{"formula": "Co(CH2CHCH)(CO)3(ads) on (Co,Si)-terminated CoSi(100) with CO(ads) already present at 3.8 nm⁻²", "case": "cell cross-section 1.56 nm^2", "xc": "rev-vdW-DF2", "shortest interfacial Co–Si bond, adsorbate Co to surface Si [angstrom]": 2.23, "shortest cobalt-cobalt bond from adsorbate to surface [angstrom]": 2.52, "shortest interfacial C–Co bond, adsorbate C to surface Co [angstrom]": 1.85, "shortest interfacial C–Si bond, adsorbate C to surface Si [angstrom]": 2.22, "longest cobalt-carbon bond length in the adsorbate [angstrom]": 2.05, "d_max(C-C) within the adsorbate [angstrom]": 1.42}
{"formula": "an N vacancy near the interface of Si3N4 on Si(001)", "case": "3.7 Å into the amorphous Si3N4 from interface 1, at a site bonded to 3 Si", "xc": "HSE06", "remark": "one site in one model; this method missed its lab check", "0/-1 trap level above the valence band edge of amorphous Si3N4 [eV]": 2.17, "energy from the 0/-1 transition level up to the amorphous Si3N4 CBM [eV]": 2.27}